Calculations on TiSiC2 in No. 156 (ε_[0001] = +1%, uniaxial) with DFT (PBEsol) yield a lowest optical phonon at the zone centre (negative if imaginary) of 196.7 cm⁻¹.
With DFT-LDA, we obtain for B1 AgCl ((001) biaxial strain, ε = -1%) a lowest optical phonon at the zone centre (negative if imaginary) of 112.2 cm⁻¹, a mean electronic relative permittivity of 5.800, a long-wavelength refractive index (mean over directions) of 2.408 and a birefringence (extraordinary less ordinary index) of -0.037. Experimentally, unstrained AgCl (Fm-3m) has an electronic permittivity of 3.92 (298 K) and a refractive index of 2.0965 (at 500 nm, 297.05 K).
Calculations on ScInGa2O6 in No. 164 with DFT-LDA yield a lowest optical phonon at the zone centre (negative if imaginary) of 98.54 cm⁻¹.
Calculations on L10 NiFe in P4/mmm (+2% uniaxial strain along [001]) with DFT (PBEsol) yield a lowest optical phonon at the zone centre (negative if imaginary) of 204.6 cm⁻¹.
With MACE-MPA-0 (machine-learned potential), we obtain for MoSn3S8 in R-3m a lowest optical phonon at the zone centre (negative if imaginary) of -45.84 cm⁻¹.
With r2SCAN meta-GGA, we obtain for TaNbV2O10 in No. 6 ((100)-plane biaxial strain: +2.4%, cell clamped out of plane) a lowest optical phonon at the zone centre (negative if imaginary) of -64.59 cm⁻¹, a mean electronic relative permittivity of 5.026 and a long-wavelength refractive index (mean over directions) of 2.242.
Calculations on Ta3VB4 in No. 6 with PET-OMat-S (machine-learned potential) yield a lowest optical phonon at the zone centre (negative if imaginary) of 155.4 cm⁻¹.
Calculations on CdZnS2 in No. 115 with CHGNet 0.3.0 (machine-learned potential) yield a lowest optical phonon at the zone centre (negative if imaginary) of 55.83 cm⁻¹.